Calculations on GeSi7 (P-43m) with r2SCANh yield a calculated lowest direct bandgap of 1.01 eV, a calculated energy gap including spin-orbit interaction of 0.98 eV, a crystallographic density Dx of 2.74 g/cc and a decomposition energy (negative if stable) of 4 meV atom⁻¹.